Calculated properties

Q: What does r2SCAN give for Zr_{Si} in 4H-CSi (space group P63mc) (4H structure, k site of the Si sublattice, charge-neutral defect)?
A: The on-site force constant of Zr (softest direction) is 22.5 eV/Å², the on-site force constant of Zr (intermediate direction) is 27.4 eV/Å² and the on-site force constant of Zr (stiffest direction) is 27.4 eV/Å².

Task: estimate the PBEsol result for Zr on Ge's site in diamond-cubic Ge (space group Fd-3m) (neutral, Zr relaxed off the site) (remark: from a small supercell, whose images affect the defect strongly; the host's gap nearly or wholly closes in this functional).
Answer: on-site force constant of Zr (softest direction) 4.9 eV/Å², on-site force constant of Zr (intermediate direction) 14.0 eV/Å² and on-site force constant of Zr (stiffest direction) 14.0 eV/Å²

Q: What does PBEsol give for Zr on Si's site in diamond cubic Si (space group Fd-3m) (neutral, Zr relaxed off the site) (remark: from a small supercell, whose images affect the defect strongly)?
A: The on-site force constant of Zr (softest direction) is 5.8 eV/Å², the on-site force constant of Zr (intermediate direction) is 14.4 eV/Å² and the on-site force constant of Zr (stiffest direction) is 14.4 eV/Å².